{"compound": "Ta5Mo", "space_group": "P4/mmm", "system": "(110) surface", "method": "DFT-LDA", "work function [eV]": 4.93}
{"compound": "orthorhombic HfBi", "space_group": "Cmcm", "system": "(041) facet", "method": "r2SCAN meta-GGA", "work function [eV]": 4.13}
{"compound": "Cr2Rh3", "space_group": "I4/mmm", "system": "(105) surface", "method": "r2SCAN meta-GGA", "work function [eV]": 4.57}
{"compound": "tetragonal LaIr2Ge2", "space_group": "P4/nmm", "system": "(112) facet", "method": "r²SCAN+rVV10", "work function [eV]": 4.00}
{"compound": "D03 Ta3W", "system": "(111) facet", "method": "r2SCAN meta-GGA", "work function [eV]": 3.90}
{"compound": "orthorhombic Sc2Te", "space_group": "Pnma", "system": "(301) facet", "method": "r2SCAN meta-GGA", "work function [eV]": 3.60}
{"compound": "hexagonal NbSi2", "system": "(10-10) facet", "method": "r2SCAN meta-GGA", "work function [eV]": 3.95, "observed": "NbSi2 (P6222): work function = 4.18 eV (298 K)"}
{"compound": "B2 RuGa", "space_group": "Pm-3m", "system": "(210) surface", "method": "r2SCAN meta-GGA", "work function [eV]": 4.42}
{"compound": "orthorhombic ZrMnGe", "space_group": "Pnma", "system": "(013) facet", "method": "r2SCAN meta-GGA", "work function [eV]": 3.93}
{"compound": "monoclinic LiCu2As2", "space_group": "C2/m", "system": "(111) facet", "method": "r2SCAN meta-GGA", "work function [eV]": 4.88}
{"compound": "orthorhombic TiW3", "space_group": "Immm", "system": "(010) facet", "method": "r2SCAN meta-GGA", "work function [eV]": 4.79}
{"compound": "monoclinic Ge3Se4", "space_group": "C2/m", "system": "(201) facet", "method": "r²SCAN+rVV10", "work function [eV]": 4.95}
{"compound": "L12 Pd3Sn", "space_group": "Pm-3m", "system": "(110) surface", "method": "GGA-PBEsol", "work function [eV]": 4.66}
{"compound": "Mn3InC", "space_group": "Pm-3m", "system": "(111) surface", "method": "r2SCAN meta-GGA", "work function [eV]": 4.53}
{"compound": "monoclinic Tb5SiSe5", "space_group": "C2/m", "system": "(010) facet", "method": "r²SCAN+rVV10", "work function [eV]": 3.49}
{"compound": "rhombohedral Mg2Ni3P", "space_group": "R-3m", "system": "(11-23) facet, NSP calculation", "method": "r²SCAN+rVV10", "work function [eV]": 4.15}
{"compound": "orthorhombic TaFeP", "space_group": "Pnma", "system": "(101) facet, NSP calculation", "method": "r2SCAN meta-GGA", "work function [eV]": 4.05}
{"compound": "Th2Tl", "space_group": "I4/mcm", "system": "(101) surface", "method": "GGA-PBEsol", "work function [eV]": 3.40}
{"compound": "cubic Mg16TiAl12", "space_group": "I-43m", "system": "(110) facet", "method": "r2SCAN meta-GGA", "work function [eV]": 3.79}
{"compound": "trigonal SnTe2", "space_group": "P-3m1", "system": "(01-12) facet", "method": "vdW-DF3-opt2", "work function [eV]": 5.02}
{"compound": "Ho2PSe", "space_group": "Pmmn", "system": "(102) surface", "method": "r2SCAN meta-GGA", "work function [eV]": 2.78}
{"compound": "cubic Pd5S8", "space_group": "F-43m", "system": "(100) facet", "method": "r2SCAN meta-GGA", "work function [eV]": 5.49}
{"compound": "orthorhombic LaRu2B2", "space_group": "Fddd", "system": "(111) facet", "method": "r2SCAN meta-GGA", "work function [eV]": 2.88}
{"compound": "orthorhombic W3B", "space_group": "Cmcm", "system": "(011) facet", "method": "r2SCAN meta-GGA", "work function [eV]": 4.72}
{"compound": "rhombohedral CeB2C", "space_group": "R-3m", "system": "(0001) facet", "method": "r2SCAN meta-GGA", "work function [eV]": 2.49}
{"compound": "Sc3N2", "space_group": "R-3m", "system": "(01-18) surface", "method": "r2SCAN meta-GGA", "work function [eV]": 2.58}
{"compound": "NbGaGe", "space_group": "Fdd2", "system": "(110) surface", "method": "r2SCAN meta-GGA", "work function [eV]": 4.42}
{"compound": "orthorhombic TaZnAl", "space_group": "Amm2", "system": "(010) facet", "method": "r2SCAN meta-GGA", "work function [eV]": 4.48}
{"compound": "trigonal Ni2ZnGe2", "space_group": "P-3m1", "system": "(0001) facet, NSP calculation", "method": "r2SCAN meta-GGA", "work function [eV]": 5.05}
{"compound": "monoclinic Hf2ZrN", "space_group": "C2/c", "system": "(11-1) facet", "method": "r2SCAN meta-GGA", "work function [eV]": 3.80}
{"compound": "rhombohedral Cu9Au5", "space_group": "R-3m", "system": "(0001) facet", "method": "r2SCAN meta-GGA", "work function [eV]": 4.48}
{"compound": "Mg2Rh3Si", "space_group": "Cmmm", "system": "(010) surface", "method": "r2SCAN meta-GGA", "work function [eV]": 4.12}